{"compound": "the aqueous cleavage of the Ge-O bond of Ge(OH)2F-OSiH3 (a cluster model of SiGe's oxide) by OH⁻", "system": "3 further explicit waters, etchant at 1 mol/L, associative path", "method": "PBE0-D3(BJ)/SMD//B3LYP-D4", "remark": "this method missed its lab check; no saddle was found, so a constrained structure stands in for it; in ωB97M-V/SMD it lies below a neighboring minimum, so is no barrier from that side", "ΔG‡(TS1) vs. separated reactants (Ge–O formation, 25 °C) [kJ/mol]": -3.0}